Q: What does rev-vdW-DF2 give for Sn4ZrGeS12 [C2/m]?
A: The calculated band gap Eg is 0.00 eV.

Q: What does HSE06 give for the (11-20) Cd3HgS2Se2 surface [R3m] (d_slab = 10.5 Å)?
A: The calculated minimum direct band gap is 1.917 eV.

Q: What does HSE06 give for calcium at the barium position (Ca_Ba) in Ruddlesden-Popper Ba2ZrO4 (site fraction 1/10)?
A: The calculated largest energy gap near the Fermi level is 4.661 eV and the calculated HOMO-LUMO energy gap ΔEHL is 4.661 eV.

Task: estimate the LDA result for the (11-20) PtSeTe surface [P3m1] (d_slab = 5.9 Å).
Answer: mean density of states in a window of roughly ±0.2 eV centred on EF 0.370 states/eV per atom

Task: estimate the r²SCAN result for neutral antisite germanium on the phosphorus sublattice (Ge_P) in IrGeP [Pmn2_1] (vs. pure elements, 24 atoms/cell).
Answer: formation energy 1.21 eV

Q: What does HSE06 give for Si15Cl [Cm] (far configuration)?
A: The calculated largest energy gap near the Fermi level is 0.503 eV and the calculated HOMO-LUMO energy gap ΔEHL is 0.503 eV.

Task: estimate the PBEsol result for copper at the platinum position (Cu_Pt) (site 1 of 4) in CoPt7Ni6 [C2/m] (site fraction 1/21).
Answer: substitution energy E_sub 0.21 eV

Q: What does r²SCAN give for lithium at the copper position (Li_Cu) in CuFeCoGe2 [Pmma] (with 12.5% lithium)?
A: The a-axis lattice constant is 4.904 angstrom, the cell length b is 3.877 angstrom, the lattice parameter c is 6.593 angstrom, the mean distance between the dopant and its 12 nearest neighbours is 2.587 angstrom and the atomic volume change ΔΩ/Ω0 is -0.055 %.

Task: estimate the HSE06 result for MgScNO [P4/mmm].
Answer: bulk modulus B0 190 GPa

Q: What does HSE06 give for a (100) slab of MgZn3O4 (thickness ≈ 11 Å)?
A: The IP is 5.63 eV.

Task: estimate the HSE06 result for the (110) Fe2PtPdNi2 surface [P4/mmm] (d_slab = 3.7 Å).
Answer: magnetic moment per atom 1.56 μB/atom

Q: What does r2SCAN+rVV10 give for silicon at the tin position (Si_Sn) in ZrNbSn [I4/mmm] (site fraction 1/10)?
A: The mean density of states in a window of roughly ±0.4 eV centred on EF is 0.551 states/eV per atom.

Q: What does PET-OMat-S+D3(BJ) (machine-learned potential) give for NaAgGa2Te4 [I-42m]?
A: The cell volume per atom is 31.8 Å³ per atom.

Task: estimate the PET-OMat-S (machine-learned potential) result for phosphorus at the selenium position (P_Se) (site 2 of 3) in Pt5Se6Te4 [P-1] (site fraction 1/12) (remark: doubtful: it includes the strain energy of another functional's geometry).
Answer: substitution energy E_sub 0.42 eV

Task: estimate the HSE06 result for ytterbium at the barium position (Yb_Ba) in cubic perovskite BaNbO3 (site fraction 1/8) (remark: doubtful).
Answer: mean density of states in a window of roughly ±0.4 eV centred on EF 0.245 states/eV per atom

Task: estimate the PBEsol+DMFT result for a (110) slab of Ti3Sn (thickness ≈ 10 Å).
Answer: max. long-lived d moment (PM state) 0.456 μB, largest instantaneous d-shell moment m_inst 1.739 μB and mass enhancement factor 1.292